Calculated properties

crystal & space group & functional & ΔE$_{f}$ [eV/atom] \\
\hline
trigonal Al$_{6}$As$_{5}$N & P31m, #157 & PET-OMAD-S (machine-learned potential) & -0.52 \\